Q: What does LDA give for the AsBaTl (112̄0) surface [P3m1] (thickness t = 9.2 Å)?
A: The electron affinity is 3.06 eV.

Task: estimate the r²SCAN result for a (100) film of NiHfAs2 (about 10 Å thick (on the ordered crystal's own axes), with Sb for the outermost As).
Answer: density of states within about 0.2 eV of the Fermi level 0.626 states/eV per atom

Task: estimate the MACE-MPA-0+D3(BJ) (machine-learned potential) result for Hg substituting for Al (next to 2 P and 2 Sb) in Al3P2Sb [I-4m2] (1 in 15).
Answer: substitution energy 1.13 eV

Task: estimate the GGA-PBEsol result for Sc_{Ti} (site 1 of 2) in C₃MoTi₂ [Pnma] (1-in-16 replacement).
Answer: density of states within about 0.4 eV of the Fermi level 0.335 states/eV per atom

Task: estimate the r²SCAN result for the MgPbSSe (112̄0) surface [P6̄m2] (thickness t = 7.9 Å).
Answer: ionization potential 5.41 eV

Q: What does HSE give for S substituting for O (site 3 of 4) in Ba2ZnO3 [C2/c] (1 in 12)?
A: The theoretical widest gap near the Fermi level is 4.245 eV and the theoretical gap between filled and empty levels is 4.245 eV.

Q: What does r²SCAN give for Sn substituting for Sb (next to 3 Ag) in Ba2AgAuSb2 [P-6m2] (1 in 8)?
A: The lattice constant a is 4.807 Å, the lattice constant c is 9.508 Å, the mean distance from the doped site to its 3 nearest neighbours is 2.742 Å and the change in volume per atom is 0.503 %.

Q: What does GGA-PBEsol give for the Hf₃Ir₂Mn (110) surface [P4/mmm] (thickness t = 6.9 Å)?
A: The density of states within about 0.2 eV of the Fermi level is 0.756 states/eV per atom, the spin polarisation near the Fermi level is -34.91 % and the largest spin moment on one atom is 2.517 μB.

Task: estimate the GGA-PBEsol result for SnGeSiO6 [P312].
Answer: shear modulus (Hill average) 132.3 GPa, Young's modulus (Hill average) 333.7 GPa, elastic constant C11 441.0 GPa, elastic constant C12 165.2 GPa and elastic constant C13 141.1 GPa

Task: estimate the SOGGA result for Cr_{Ag} in delafossite silver indium oxide [R3̄m] (dopant: Cr, 7.69%) (remark: doubtful: the moment doesn't fit the electron count, so bands are partly filled on this k-mesh).
Answer: net spin moment of the cell 4.749 μB and largest spin moment on one atom 3.792 μB

Task: estimate the AM05 result for Ag₂Ga₂SeTe₃ [C2].
Answer: volume 29.4 Å³ per atom

Q: What does r²SCAN give for a neutral Sb vacancy (site 4 of 4) in InAlAsSb [Cm] (32-atom cell)?
A: The theoretical gap between filled and empty levels is 0.000 eV.

Q: What does r2SCAN+D3(BJ) give for the O₂RbSc (110) surface [I4̄2d] (thickness t = 4.2 Å)?
A: The ionization potential is 4.41 eV.

Q: What does rVV10 give for the half-Heusler GeNiTi (110) surface (thickness t = 11.9 Å)?
A: The electron affinity is 4.24 eV.

Q: What does MS-B86bl give for GeNi₆Ti [P4/mmm]?
A: The density of states within about 0.4 eV of the Fermi level is 0.611 states/eV per atom.

Q: What does GGA-PBEsol give for the Nb₇Ta (100) surface [I4/mmm] (thickness t = 6.9 Å) (remark: doubtful)?
A: The density of states within about 0.2 eV of the Fermi level is 1.269 states/eV per atom.

Task: estimate the HSE result for AsB₄Bi₂P [R3m].
Answer: lattice constant a 6.188 Å, lattice constant b 3.573 Å, lattice constant c 11.92 Å, density 7.257 g/cm³, mean distance to the nearest neighbour 2.090 Å and mean distance from Bi to its 4 nearest neighbours 2.282 Å

Task: estimate the r2SCAN+rVV10 result for Al₂BN₃ [Amm2].
Answer: highest zone-centre vibration of the computed cell 1192 cm⁻¹

Q: What does GGA-PBEsol give for the Ag₂AlBO₄ (100) surface [I4̄] (thickness t = 12.0 Å)?
A: The ionization potential is 5.51 eV.

Q: What does r²SCAN give for Bi_{Zn} in zinc selenite [Pnma] (1-in-8 replacement)?
A: The lattice constant a is 6.108 Å, the lattice constant b is 7.695 Å, the lattice constant c is 5.159 Å, the mean distance from the doped site to its 6 nearest neighbours is 2.469 Å and the change in volume per atom is 5.741 %.

Q: What does SCAN+rVV10 give for the Au₂Pd₆Pt (001) surface [C2/m] (thickness t = 15.8 Å)?
A: The density of states within about 0.2 eV of the Fermi level is 1.556 states/eV per atom.

Q: What does GGA-PBEsol give for C_{N} in InNTi₂ [R3m] (1-in-7 replacement)?
A: The substitution energy is 1.68 eV.

Q: What does HSE give for dicopper tin trisulfide [Cmc2₁]?
A: The theoretical smallest direct gap is 0.767 eV.

Q: What does PET-MAD-S 1.6 (machine-learned potential) give for Ag₃AuMg₂Sr₂Zn₂ [C2]?
A: The transverse speed of sound in a polycrystal is 1.603 km/s and the elastic Debye temperature is 189.4 K.

Task: estimate the GGA-PBEsol result for Si_{Sb} (next to 4 Sb and 6 Zr) in Sb₄Zr₃ [I4/mmm] (dopant: Si, 5%).
Answer: density of states within about 0.4 eV of the Fermi level 0.525 states/eV per atom

Q: What does GGA-PBEsol give for Al₄Pd₅Ta [P4/mmm]?
A: The elastic constant C33 is 222.6 GPa, the elastic constant C44 is 102.5 GPa, the Poisson's ratio (Hill average) is 0.338, the longitudinal speed of sound in a polycrystal is 5.354 km/s, the transverse speed of sound in a polycrystal is 2.647 km/s and the elastic Debye temperature is 363.6 K.

Task: estimate the LDA result for Co₂Y₃ [P3̄m1].
Answer: theoretical band gap 0.00 eV

Q: What does SG4 give for Cᵢ× in C₅HfNb₂Ta₂ [C2/m] (30-site supercell, all Δμ = 0 relative to the elemental phases) (remark: doubtful: it includes the strain energy of another functional's geometry)?
A: The formation energy is 4.55 eV.

Task: estimate the LDA result for LiLuTe₂ [P3̄m1].
Answer: mean electron effective mass 0.44 electron masses

Q: What does r²SCAN give for AgIn₄La₅ [P4/mmm]?
A: The volume is 30.3 Å³ per atom.

Q: What does r²SCAN give for the Pt₂Ta (001) surface [Pnma] (thickness t = 8.5 Å)?
A: The mean distance to the nearest neighbour is 2.604 Å, the distance between the film's outermost nuclei is 7.183 Å and the shortest distance between two atoms is 2.569 Å.

Q: What does HSE give for the Ba₈Pd₂Pt₃ (110) surface [C2/m] (thickness t = 7.6 Å)?
A: The density of states within about 0.2 eV of the Fermi level is 0.529 states/eV per atom.